DFT results

* Zn2Pb2SeS3 (space group No. 6): OFR2 orientationally averaged effective hole mass (harmonic average) 0.777 m_0
* Ba2CdH6 (space group No. 164): DFT-PBEsol orientationally averaged effective hole mass (harmonic average) 0.530 m_0, isotropic shear modulus μ (Hill approximation) 31.73 GPa, polycrystalline Young's modulus (Hill) 76.94 GPa, elastic stiffness coefficient c11 89.72 GPa, elastic stiffness coefficient c12 23.28 GPa
* Sr6SeTe5 (space group C2/m): DFT-PBEsol orientationally averaged effective hole mass (harmonic average) 0.341 m_0, isotropic shear modulus μ (Hill approximation) 22.81 GPa, polycrystalline Young's modulus (Hill) 56.75 GPa, Poisson's ratio from the Hill-averaged bulk and shear moduli 0.244, longitudinal sound velocity v_l (polycrystalline) 3.700 km s⁻¹
* Li2HfCl6 (space group R-3): r²SCAN+rVV10 orientationally averaged effective hole mass (harmonic average) 1.391 m_0